First-principles data

r2SCAN+rVV10 run on clean (110)-oriented GaP surface, reaction PH3(g) → PH2* + H* (dissociative adsorption; PH2 goes to the Ga atom and H to the P atom) at two bonded surface atoms (bare Ga and bare P), 1.25 nm² surface cell (remark: its k-points omit Γ, so the gap may be too wide) finished: slab HOMO energy vs. vacuum before reaction = -5.79 eV, lowest unoccupied eigenvalue of the slab prior to the step (E_vac = 0) = -3.92 eV
RPBE ΔSCF on r2SCAN+rVV10 geometries run on Ru(0001)-p(2×2)-O (θ = 1/4, hcp sites), O atom (in C9H9O3Ru; bonded to C) of the adsorbed product of the step Ru(dmbd)(CO)3 → C9H9O3Ru* + H* (Ru(dmbd)(CO)3 dissociates at a C-H bond of one of the diene's methyls; dmbd = 2,3-dimethylbutadiene), adsorbed at a surface density of 0.99 × 10¹⁴ per cm² (remark: not checked against measurements; the product may have lower forms) finished: work-function-corrected O 1s binding-energy shift (φ of the adsorbate-free surface added) relative to C-bound O in the free Ru(dmbd)(CO)3 molecule = -0.90 eV
r2SCAN+rVV10 run on wurtzite GaN with Sc on 41.7% of the cation sites, (0001) film at 0% biaxial strain, one quasi-random Ga28Sc20N48 cell (remark: this method missed its lab check) finished: ε∞ (E ⊥ c) = 5.82, ε∞,∥ = 6.01
harmonic transition-state theory on optB88-vdW//rev-vdW-DF2 run on bond cleavage in SiHN(CH3)2* to yield N(CH3)2* and SiH* on the Si-terminated TiSi(210) slab (bulk cell with b < c < a) (remark: the same calculation in rev-vdW-DF2 missed its lab check on barriers) finished: log10 of the rate constant of the forward reaction in s⁻¹ at 200 °C = 4.0, log10 of the rate constant of the forward reaction in s⁻¹ at 300 °C = 5.7, log10 of the rate constant of the forward reaction in s⁻¹ at 400 °C = 7.0, log10 of the reverse rate constant in s⁻¹ at 300 °C, per site at unit coverages = 10.4
r2SCAN+rVV10 run on polar Pca2₁ HfO2 with cation-site fractions of 6.25% Ca and 6.25% Mo, unstressed, a single quasi-random Hf28Ca2Mo2O64 supercell, uniform P reversal in which polar and spacer layers trade places (remark: another path to the same state is lower) finished: V‡ per cation site = 35.33 Å^3, calculated band gap (at the transition state) = 2.57 eV
transition-state theory on rev-vdW-DF2//r2SCAN+rVV10 run on clean (001) surface of C54-type TiSi2, tricarbonyl(trimethylenemethane)ruthenium adsorbed, 1.57 nm² surface unit cell (remark: not checked against measurements; the slab has a lower form) finished: molecular desorption activation energy from the local Arrhenius slope at 250 °C = 2.73 eV, common logarithm of k_des in s⁻¹ for the molecularly adsorbed species leaving intact at 150 °C = -11.7, common logarithm of k_des in s⁻¹ for the molecularly adsorbed species leaving intact at 250 °C = -5.5, common logarithm of k_des in s⁻¹ for the molecularly adsorbed species leaving intact at 350 °C = -1.3, common logarithm of k_des in s⁻¹ for the molecularly adsorbed species leaving intact at 450 °C = 1.7
r2SCAN meta-GGA run on melt-quenched amorphous InGaZnO4 (quench rate 270 K/ps), O atom (of a hydroxyl; neighbours In at 2.14 Å (which has 6 O), In at 2.45 Å (6 O); H at 0.970 Å; 0.97 Å from the defect) at interstitial H (charge -1; as a hydroxyl; nearest metals Zn at 2.5 Å, In at 2.7 Å, Ga at 2.9 Å, In at 3.0 Å and In at 3.0 Å) (remark: not checked against measurements; a learned potential made the glass; it may ionize in a larger cell; metals trap two of the electrons, and in HSE06 such forms are almost never as stable as charge +1; without the cell's charged background, about 0.2 eV higher per unit of positive charge; with the core hole its sign may differ) finished: O 1s binding energy shift without final-state effects, relative to the O average in the defect-free film = 0.06 eV, initial-state O 1s core-level binding energy shift relative to the same atom in the defect-free structure = 0.45 eV
rev-vdW-DF2 run on reaction Co(CH2CHCH2)(CO)3* + H* → Co(CO)3* + CH3CHCH2* on the Co/Si-terminated CoSi(100) surface (remark: this method puts whole depositions too far uphill) finished: ΔEr (each adsorbed species calculated separately) = -1.77 eV
transition-state theory on r2SCAN+rVV10 (no better than guessing on published processes) run on bare Cu(111) as against amorphous SiO2 with 4.1 × 10¹⁴ OH/cm², initial uptake of (cyclopentadienyl)tris(dimethylamido)hafnium after the inhibitor butylphosphonic acid (100 Pa; a layer with a one-molecule gap in each cell wherever it stays), precursor pressure at the surface 10 Pa (remark: this method missed its lab check on sticking probabilities; first steps on ideal surfaces, not a film's selectivity; one patch of a glass that a learned potential made; the slab has a lower form; this approach missed its lab check on selectivity; uptake on Cu(111) is rough; uptake on SiO2 may be too high) finished: log10[uptake rate on Cu(111) / uptake rate on SiO2] at 150 °C = -19.6, log10[uptake rate on Cu(111) / uptake rate on SiO2] at 250 °C = -17.1, log10[uptake rate on Cu(111) / uptake rate on SiO2] at 350 °C = -15.3
r2SCAN+rVV10 on rescaled rev-vdW-DF2 geometries run on Ga in place of one Ta atom 4.6 Å below the Ta(110) surface (remark: the same calculation in rev-vdW-DF2 missed its lab check on pure metals) finished: E_subst for Ga replacing Ta, with μ(Ga) = E(GaH3, gas) − (3/2)E(H2, gas) and μ(Ta) = E(solid Ta) per atom = -1.94 eV
LAK on r2SCAN geometries run on F-43m 3C-SiC with Ga impurities filling 3.7% of the Si sites (N_Ga = 1.8×10²¹ cm⁻³), neutral dopants arranged periodically, fixed undoped r2SCAN cell, without spin-orbit interaction (remark: not checked against measurements) finished: E_VBM − EF (pristine host, rigid bands, equal hole concentration) = 0.184 eV, rigid-band density of states at the Fermi level of the undoped host at the same hole concentration = 1.4e+22 per eV per cm³
binary-encounter-Bethe (BEB) theory on Hartree-Fock orbitals with an ωB97M-V threshold run on gaseous PCl2(NHMe), name: dichloro(methylamino)phosphine (remark: not checked against measurements) finished: ionization rate constant Kiz for Maxwellian electrons at Te = 2 eV = 2.9e-16 m³/s, ionization rate constant Kiz for Maxwellian electrons at Te = 3 eV = 2.6e-15 m³/s, ionization rate constant Kiz for Maxwellian electrons at Te = 5 eV = 1.8e-14 m³/s, ionization rate constant Kiz for Maxwellian electrons at Te = 10 eV = 9.6e-14 m³/s
DFT-LDA run on wz-Al0.83Sc0.17N with a cation-site La concentration of 16.7%, relaxed lattice parameters and positions (zero stress), one Al32Sc8La8N48 SQS, no configurational averaging (remark: not checked against measurements) finished: lattice constant a = 3.305 angstrom, lattice constant c = 5.134 angstrom
PBEsol on rescaled r2SCAN geometries run on Ti [P63/mmc], O trapped at a vacancy, O next to 5 Ti, including the vacancy's formation, O taken from O2 gas (remark: not checked against measurements; a site further from the vacancy may bind it more) finished: solution energy without ZPE correction = -3.58 eV, ZPE-corrected solution energy (ZPE from r2SCAN) = -3.55 eV
rev-vdW-DF2//r2SCAN+rVV10 run on otherwise clean Ge(001)-2×1 under −1.5% in-plane strain, reaction SiH2* → SiH* + H* (decomposition of an adsorbed fragment; the group's H moves to a surface Ge atom that is two bonds from its site) bridging the two atoms of one dimer (Ge and Ge), surface cell area 2.48 nm² (remark: r2SCAN+rVV10 missed its lab check on barriers) finished: forward activation energy = 1.15 eV, reverse activation energy = 0.90 eV
a collision-limit estimate on r2SCAN-D4//PBE0-D3(BJ) run on gas-phase reaction TiCl3(Me-amd) → TiCl2(Me-amd) + Cl, Me-amd: N,N'-dimethylacetamidinato (remark: not checked against measurements) finished: log10 of an upper bound on the high-pressure rate constant in s⁻¹ at 200 °C = -22.9, log10 of an upper bound on the high-pressure rate constant in s⁻¹ at 300 °C = -16.0, log10 of an upper bound on the high-pressure rate constant in s⁻¹ at 400 °C = -11.1